Computed values

At the r2SCAN molecular dynamics level, the recoil ejection of OH from the surface of hydroxylated monoclinic ZrO2(-111), with 4.5 bridging OH per nm² (1.33 nm² cell, 0 K, one simulation of a 6.595 eV kick along the outward normal to the whole OH unit, which is anchored by 2 O-Zr bonds and whose O sits 0.39 Å below the top atom) (remark: the fragment may still share charge with the slab where its flight was stopped) shows a surface-normal KE of OH at 6.37 fs of 5.72 eV, a surface-normal KE of OH at 13.41 fs of 4.35 eV, a surface-normal KE of OH at 20.04 fs of 3.39 eV, a surface-normal KE of OH at 28.89 fs of 2.57 eV, a surface-normal KE of OH at 39.39 fs of 2.02 eV and a surface-normal KE of OH at 49.89 fs of 1.70 eV. At the r2SCAN molecular dynamics level, the recoil ejection of OH from the surface of rearranged form of amorphous InGaZnO4 with OH (single trajectory, recoil energy 5.413 eV, whole OH group kicked along the outward surface normal, 1 O–Ga bond to the surface, group's O atom 1.33 Å below the topmost atom, 1.16 nm² cell, 0 K) (remark: a learned potential made the glass) shows a surface-normal KE of OH at 7.06 fs of 4.51 eV, a surface-normal KE of OH at 15.08 fs of 3.05 eV, a surface-normal KE of OH at 24.05 fs of 1.93 eV, a surface-normal KE of OH at 36.05 fs of 1.19 eV, a surface-normal KE of OH at 51.05 fs of 0.78 eV and a surface-normal KE of OH at 69.05 fs of 0.55 eV.